First-principles data

At the r²SCAN + SOC level, orthorhombic H2 I1 K1 S1 (space group Pmma, #51) shows a magnitude of the valence-band spin splitting of 0.00 meV, a linear spin-splitting coefficient for holes of 0.00 eV Å, a conduction-band spin splitting of 0.00 meV and a spin-splitting strength α in the conduction band of 0.00 eV Å.

According to r²SCAN + SOC, orthorhombic Cl1 Ga1 Ge1 (space group Cmcm, #63) has a magnitude of the valence-band spin splitting of 0.00 meV, a linear spin-splitting coefficient for holes of 0.00 eV Å, a conduction-band spin splitting of 0.00 meV and a spin-splitting strength α in the conduction band of 0.00 eV Å.

At the r²SCAN + SOC level, rhombohedral Cl2 Li5 N1 (space group R-3m, #166) shows a magnitude of the valence-band spin splitting of 0.00 meV, a linear spin-splitting coefficient for holes of 0.00 eV Å, a conduction-band spin splitting of 0.00 meV and a spin-splitting strength α in the conduction band of 0.00 eV Å.

At the r²SCAN + SOC level, triclinic ruthenium tungsten telluride (RuW2Te4) (space group P1, #1) shows a magnitude of the valence-band spin splitting of 130 meV, a linear spin-splitting coefficient for holes of 0.81 eV Å, a conduction-band spin splitting of 17 meV and a spin-splitting strength α in the conduction band of 0.18 eV Å.